Computed values

We ran DFT-r2SCAN on La4Pt2AuPb (space group Pmm2) and found that its average distance from Pt to its 9 nearest neighbors is 3.197 Å.